Calculated properties

## TaMnPt6 in P4/mmm
DFT-r2SCAN results
absolute local spin moment on Mn including SOC: 4.25 Bohr magnetons

## PuF4 in Fmmm
r2SCAN+rVV10 results
absolute local spin moment on Pu including SOC: 3.36 Bohr magnetons

## Mn2Pd8Te in Immm
DFT-r2SCAN results
absolute local spin moment on Mn including SOC: 4.25 Bohr magnetons

## MnIr6Al5 in Cmmm
DFT-r2SCAN results
absolute local spin moment on Mn including SOC: 3.87 Bohr magnetons
absolute local spin moment on Ir including SOC: 0.12 Bohr magnetons
net spin magnetic moment including spin–orbit interaction: 4.62 μB per formula unit

## TaV2Se2S4 in P3m1
r2SCAN+rVV10 results
absolute local spin moment on Ta including SOC: 0.23 Bohr magnetons
absolute local spin moment on V including SOC: 1.00 Bohr magnetons
net spin magnetic moment including spin–orbit interaction: 0.52 μB per formula unit

## Pd5Pt in Cmmm
DFT-r2SCAN results
absolute local spin moment on Pd including SOC: 0.32 Bohr magnetons
absolute local spin moment on Pt including SOC: 0.35 Bohr magnetons
net spin magnetic moment including spin–orbit interaction: 1.83 μB per formula unit

## CsAuUS3 in Cmcm
r2SCAN+rVV10 results
absolute local spin moment on U including SOC: 1.82 Bohr magnetons
net spin magnetic moment including spin–orbit interaction: 1.91 μB per formula unit

## Cs2CuI3Br in Immm
r2SCAN+rVV10 results
absolute local spin moment on Cu including SOC: 0.12 Bohr magnetons
net spin magnetic moment including spin–orbit interaction: 0.25 μB per formula unit